Calculated properties

According to r²SCAN, K3Ag2PdF9 in P-3m1 has an electrons per atom (filled shells, K 3p) of 6.0, a band centre from the valence band top (filled shells, K 3p) of -12.83 eV, an electrons per atom (filled shells, Ag 4d) of 9.6, a band centre from the valence band top (filled shells, Ag 4d) of -2.20 eV, an electrons per atom (filled shells, Pd 4d) of 7.9 and a band centre from the valence band top (filled shells, Pd 4d) of -3.80 eV. At the r²SCAN level, CaPdZnGe2 in No. 119 shows an electrons per atom (filled shells, Ge 4p) of 3.5 and a band centre from the Fermi level (filled shells, Ge 4p) of -3.07 eV. At the r²SCAN level, Y5Pt2Sb in No. 140 shows an electrons per atom (filled shells, Sb 5p) of 3.9 and a band centre from the Fermi level (filled shells, Sb 5p) of -3.11 eV. At the r²SCAN+U level, Cs2Ni3PdF12 in No. 166 shows an electrons per atom (filled shells, Cs 5p) of 6.0, a band centre from the valence band top (filled shells, Cs 5p) of -6.24 eV, an electrons per atom (filled shells, Ni 3d) of 8.1, a band centre from the valence band top (filled shells, Ni 3d) of -2.13 eV, an electrons per atom (filled shells, Pd 4d) of 7.6 and a band centre from the valence band top (filled shells, Pd 4d) of -4.84 eV. At the r²SCAN level, CsC2O2 in C2/m shows an electrons per atom (filled shells, Cs 5p) of 6.0, a band centre from the valence band top (filled shells, Cs 5p) of -7.87 eV, an electrons per atom (filled shells, C 2p) of 2.2, a band centre from the valence band top (filled shells, C 2p) of -6.30 eV, an electrons per atom (filled shells, O 2p) of 4.8 and a band centre from the valence band top (filled shells, O 2p) of -4.28 eV. According to r²SCAN, HfZr3Sb4 in No. 156 has an electrons per atom (filled shells, Sb 5p) of 3.7 and a band centre from the Fermi level (filled shells, Sb 5p) of -3.50 eV. At the r²SCAN+rVV10 level, Rb3Na2TlBi2 in No. 156 shows an electrons per atom (filled shells, Rb 4p) of 6.0, a band centre from the valence band top (filled shells, Rb 4p) of -12.37 eV, an electrons per atom (filled shells, Tl 6s) of 1.9, a band centre from the valence band top (filled shells, Tl 6s) of -6.14 eV, an electrons per atom (filled shells, Tl 6p) of 1.5 and an electrons per atom (filled shells, Bi 6s) of 1.8. According to r²SCAN, La3InAl in No. 63 has an electrons per atom (filled shells, In 5p) of 1.9, a band centre from the Fermi level (filled shells, In 5p) of -1.51 eV, an electrons per atom (filled shells, Al 3p) of 1.9 and a band centre from the Fermi level (filled shells, Al 3p) of -1.42 eV. At the r²SCAN level, CdPa4O10 in No. 87 shows an electrons per atom (filled shells, O 2p) of 4.7 and a band centre from the Fermi level (filled shells, O 2p) of -5.67 eV. According to r²SCAN, IrPdSi in Pnma has an electrons per atom (filled shells, Ir 5d) of 8.2, a band centre from the Fermi level (filled shells, Ir 5d) of -3.37 eV, an electrons per atom (filled shells, Pd 4d) of 9.3, a band centre from the Fermi level (filled shells, Pd 4d) of -3.32 eV, an electrons per atom (filled shells, Si 3p) of 2.7 and a band centre from the Fermi level (filled shells, Si 3p) of -4.91 eV. According to r²SCAN+rVV10, C12H22N2O3S in No. 7 has an electrons per atom (filled shells, C 2p) of 3.0, a band centre from the valence band top (filled shells, C 2p) of -5.14 eV, an electrons per atom (filled shells, H 1s) of 0.6, a band centre from the valence band top (filled shells, H 1s) of -5.72 eV, an electrons per atom (filled shells, O 2p) of 4.9 and a band centre from the valence band top (filled shells, O 2p) of -3.73 eV. According to r²SCAN, Zr4In5Ga2 in No. 10 has an electrons per atom (filled shells, Ga 4s) of 1.0, a band centre from the Fermi level (filled shells, Ga 4s) of -7.27 eV, an electrons per atom (filled shells, Ga 4p) of 2.2 and a band centre from the Fermi level (filled shells, Ga 4p) of -3.54 eV. According to r²SCAN+rVV10, Fr2AsCl5 in No. 107 has an electrons per atom (filled shells, As 4s) of 1.9, a band centre from the valence band top (filled shells, As 4s) of -9.23 eV, an electrons per atom (filled shells, As 4p) of 2.3, an electrons per atom (filled shells, Cl 3p) of 5.5 and a band centre from the valence band top (filled shells, Cl 3p) of -1.81 eV. At the r²SCAN level, HfTi2MnCo8 in No. 160 shows an electrons per atom (filled shells, Hf 5d) of 3.3, a band centre from the Fermi level (filled shells, Hf 5d) of -2.86 eV, an electrons per atom (filled shells, Ti 3d) of 2.9, a band centre from the Fermi level (filled shells, Ti 3d) of -2.19 eV, an electrons per atom (filled shells, Mn 3d) of 5.6 and a band centre from the Fermi level (filled shells, Mn 3d) of -2.80 eV. According to r²SCAN+rVV10, Na4In3SbSe8 in R-3m has an electrons per atom (filled shells, In 5s) of 1.0, a band centre from the valence band top (filled shells, In 5s) of -6.14 eV, an electrons per atom (filled shells, In 5p) of 1.6, an electrons per atom (filled shells, Sb 5s) of 2.0, a band centre from the valence band top (filled shells, Sb 5s) of -7.85 eV and an electrons per atom (filled shells, Sb 5p) of 2.3. According to r²SCAN, TlYSi2O6 in C2/c has an electrons per atom (filled shells, Tl 6s) of 1.8, a band centre from the valence band top (filled shells, Tl 6s) of -2.47 eV, an electrons per atom (filled shells, Tl 6p) of 0.5, a band centre from the valence band top (filled shells, Tl 6p) of -2.96 eV, an electrons per atom (filled shells, Y 4d) of 1.2 and a band centre from the valence band top (filled shells, Y 4d) of -3.43 eV. According to r²SCAN, UV2Al20 in Fd-3m has an electrons per atom (filled shells, Al 3p) of 2.1 and a band centre from the Fermi level (filled shells, Al 3p) of -4.31 eV. According to r²SCAN+rVV10, Y2BiSb in No. 141 has an electrons per atom (filled shells, Y 4d) of 1.9, an electrons per atom (filled shells, Bi 6s) of 1.6, a band centre from the Fermi level (filled shells, Bi 6s) of -10.83 eV, an electrons per atom (filled shells, Bi 6p) of 3.9, a band centre from the Fermi level (filled shells, Bi 6p) of -2.24 eV and an electrons per atom (filled shells, Sb 5s) of 1.5. At the r²SCAN+rVV10 level, RbCuCl2 in R-3m shows an electrons per atom (filled shells, Rb 4p) of 6.0, a band centre from the valence band top (filled shells, Rb 4p) of -9.85 eV, an electrons per atom (filled shells, Cu 3d) of 9.7, a band centre from the valence band top (filled shells, Cu 3d) of -0.35 eV, an electrons per atom (filled shells, Cl 3p) of 5.7 and a band centre from the valence band top (filled shells, Cl 3p) of -2.89 eV. According to r²SCAN, SrLa14Mg in P4/mmm has an electrons per atom (filled shells, La 5d) of 2.4, a band centre from the Fermi level (filled shells, La 5d) of -0.85 eV, an electrons per atom (filled shells, La 4f) of 0.1 and a band centre from the Fermi level (filled shells, La 4f) of -0.55 eV. According to r²SCAN+U, BaSr7Mo8O24 in No. 3 has an electrons per atom (filled shells, Ba 5p) of 5.9, a band centre from the valence band top (filled shells, Ba 5p) of -12.27 eV, an electrons per atom (filled shells, Mo 4d) of 3.8, a band centre from the valence band top (filled shells, Mo 4d) of -4.31 eV, an electrons per atom (filled shells, O 2p) of 5.1 and a band centre from the valence band top (filled shells, O 2p) of -4.22 eV. According to r²SCAN, AgZnAl6 in No. 38 has an electrons per atom (filled shells, Ag 4d) of 9.7, a band centre from the Fermi level (filled shells, Ag 4d) of -6.05 eV, an electrons per atom (filled shells, Zn 3d) of 9.9, a band centre from the Fermi level (filled shells, Zn 3d) of -8.00 eV, an electrons per atom (filled shells, Al 3p) of 2.2 and a band centre from the Fermi level (filled shells, Al 3p) of -4.50 eV. According to r²SCAN, ZrPd8Cu2 in No. 12 has an electrons per atom (filled shells, Zr 4d) of 2.7, a band centre from the Fermi level (filled shells, Zr 4d) of -3.22 eV, an electrons per atom (filled shells, Pd 4d) of 9.3, a band centre from the Fermi level (filled shells, Pd 4d) of -2.70 eV, an electrons per atom (filled shells, Cu 3d) of 9.8 and a band centre from the Fermi level (filled shells, Cu 3d) of -2.09 eV. According to r²SCAN, LiTl2AgF8 in P-1 has an electrons per atom (filled shells, F 2p) of 5.6 and a band centre from the valence band top (filled shells, F 2p) of -4.18 eV.